{"compound": "hexagonal ScHf5", "space_group": "P-62m", "system": "(10-10) surface plane, 9.5 Å film", "method": "PBEsol", "calculated band gap [eV]": 0.00}
{"compound": "monoclinic Al5CuNi4", "space_group": "C2/m", "method": "PBE", "mean distance from Cu to its 10 nearest neighbours [Å]": 2.550, "mean distance from Ni to its 10 nearest neighbours [Å]": 2.529}
{"compound": "orthorhombic ScHO2", "space_group": "Cmc2_1", "system": "2D form, 2 layers", "method": "LDA", "calculated band gap [eV]": 4.25}
{"compound": "rhombohedral LiMoC2", "space_group": "R-3m", "system": "point defect Bi_Mo, 1 in 7", "method": "r2SCAN", "remark": "doubtful: the cells may differ in a second way, such as a distortion that only some of them made, so their differences needn't come from the stated change", "lattice constant a [Å]": 3.189, "lattice constant c [Å]": 15.53, "change in volume per atom [%]": 7.899}
{"compound": "orthorhombic MgZnGe4O10", "space_group": "Amm2", "method": "r2SCAN", "shear modulus (Hill average) [GPa]": 76.37, "Young's modulus (Hill average) [GPa]": 202.5, "highest zone-centre vibration of the computed cell [cm⁻¹]": 864.1, "energy of mixing from MgGe2O5 and ZnGe2O5 in the Cmcm structure [meV/atom]": 0.328, "Poisson's ratio (Hill average)": 0.325, "longitudinal speed of sound in a polycrystal [km/s]": 7.477}
{"compound": "rock-salt SrTe", "space_group": "Fm-3m", "method": "PBEsol", "lattice constant a [Å]": 6.607, "density [g/cm³]": 4.957, "mean distance to the nearest neighbour [Å]": 3.303, "mean distance from Te to its 6 nearest neighbours [Å]": 3.303, "measured": "a = 6.65 Å (rock salt), density 4.83 g/cm³ (rock-salt)"}
{"compound": "rhombohedral RbBe2BO3F2", "space_group": "R32", "system": "point defect Vac_F×, 36-atom cell, from the pure elements", "method": "SevenNet-0+D3(BJ) (machine-learned potential)", "formation energy [eV]": 5.01}
{"compound": "tetragonal In5GaP6", "space_group": "P-4m2", "system": "point defect Ga_In× (site 3 of 3), 24-atom cell", "method": "LDA", "calculated widest gap near the Fermi level [eV]": 0.563, "calculated gap between filled and empty levels [eV]": 0.563}
{"compound": "GeTiO4", "space_group": "Cmmm", "system": "V substituting for Ti, 1 in 4", "method": "PBEsol", "remark": "doubtful: it includes the strain energy of another functional's geometry", "substitution energy [eV]": 2.22}
{"compound": "zinc-blende InSb", "space_group": "F-43m", "system": "(110) surface, 14.1 Å film", "method": "PBE", "mean distance to the nearest neighbour [Å]": 2.860, "distance between the film's outermost nuclei [Å]": 12.32, "shortest distance between two atoms [Å]": 2.845}
{"compound": "orthorhombic ordered GaSe0.5S0.5", "space_group": "Pmn2_1", "system": "(100) surface plane, 3.7 Å film", "method": "LDA", "remark": "doubtful: it includes the strain energy of another functional's geometry", "surface energy [J/m2]": 0.38}
{"compound": "tetragonal ordered SrSe0.5S0.5", "space_group": "P4/mmm", "method": "LDA", "hole mass (harmonic mean over directions) [m_e]": 0.414, "energy of mixing from SrSe and SrS in the Fm-3m structure [meV/atom]": 14.37}